formula	system	functional	remark	minimum bond distance r_min(Mo–Mo) [Å]	longest Mo-Mo bond distance [Å]	distance from surface Mo to the bonded Al atom of the adsorbate [Å]
bare Mo(110) surface	surface Mo atom (bonded to 10 Mo, and to Al of the adsorbate; level with the adsorbate-free surface's top heavy atom) beside reacted AlMe2Cl (split into C2H6Al (on Mo) and Cl (on Mo)), surface coverage 0.89 nm⁻²	r2SCAN+rVV10	other products may be lower	2.65	3.21	2.68